1. MoW2N3 in No. 31: r2SCAN+rVV10 electronic DOS in a window of about ±0.4 eV centered on the Fermi energy 0.521 states/eV per atom
2. ordered W0.75Mo0.25B2 in No. 156: GGA-PBE electronic DOS in a window of about ±0.4 eV centered on the Fermi energy 0.283 states/eV per atom
3. NaTl-type CdLi in No. 227, mercury substituting for cadmium, 3.12% Hg: GGA-PBEsol electronic DOS in a window of about ±0.4 eV centered on the Fermi energy 0.300 states/eV per atom
4. ordered Mg0.5Cd0.5HfRe2Fe2 in No. 1: AM05 electronic DOS in a window of about ±0.4 eV centered on the Fermi energy 0.916 states/eV per atom, spin polarization P close to the Fermi level -3.33 %, largest atomic spin magnetic moment 1.426 μB
5. B2 CdCa in No. 221: r²SCAN electronic DOS in a window of about ±0.4 eV centered on the Fermi energy 0.617 states/eV per atom
6. ordered Hf0.25Zr0.75N in No. 187, carbon substituting for nitrogen (next to 3 Hf and 3 Zr), 1 in 16: GGA-PBE electronic DOS in a window of about ±0.4 eV centered on the Fermi energy 0.270 states/eV per atom
7. ordered LiFeP0.5Sb0.25As0.25 in No. 107: GGA-PBEsol (remark: doubtful: the average over energy may be far from the value at the Fermi level itself, and can even change the other way) electronic DOS in a window of about ±0.4 eV centered on the Fermi energy 0.569 states/eV per atom
8. ordered Sn0.375Si0.625 in No. 121: GGA-PBEsol electronic DOS in a window of about ±0.4 eV centered on the Fermi energy 0.421 states/eV per atom
9. α-Sn, neutral single vacancy, 32-atom cell: DFT-LDA electronic DOS in a window of about ±0.4 eV centered on the Fermi energy 0.335 states/eV per atom
10. IrTi2ZrHf4Si8 in No. 6, sodium substituting for hafnium (site 3 of 4), 25% Na: r2SCAN+SOC electronic DOS in a window of about ±0.4 eV centered on the Fermi energy 0.363 states/eV per atom
11. AlGaPN in No. 25, neutral gallium on the phosphorus site, 32-atom cell: GGA-PBEsol electronic DOS in a window of about ±0.4 eV centered on the Fermi energy 0.154 states/eV per atom
12. TiN in No. 139, neutral titanium vacancy, under +3.6% of biaxial strain in the (001) plane, 32-atom cell: rSCAN electronic DOS in a window of about ±0.4 eV centered on the Fermi energy 0.444 states/eV per atom